Simulation summary

[r2SCAN on HSE06 geometries] ferroelectric orthorhombic HfO2, H–Ti defect pair (H_i–Ti_Hf), charge 0, spin 1/2, about C1 symmetry, nucleus: O with 1 Ti at 2.08 Å and 3 Hf at 2.12 to 2.22 Å, 2.08 Å from the atom with the most spin (remark: the electron may be partly the host's own): ¹⁷O quadrupole coupling constant = -1.03 MHz, N↑ − N↓ in the atom's Voronoi cell = 0.017 electrons